We ran r2SCAN ΔSCF on r2SCAN+rVV10 geometries on a surface Zn atom (bonded to 4 O; 1.2 Å below the adsorbate-free surface's top heavy atom) beside intact adsorbed pyridine on hydroxylated wurtzite ZnO(0001) (5.6 bridging OH/nm²) (0.92 nm⁻² coverage) (remark: the slab has an unscreened polarization field; the slab's own field lowers the top's lines by roughly 0.2 eV against the substrate's; its calibration, in a metal, may not carry over; a bond of the surface opens) and found that its EB(Zn 2p3/2) (adsorbate-free surface E_vac = 0, calibrated to one experimental line) is 1024.46 eV.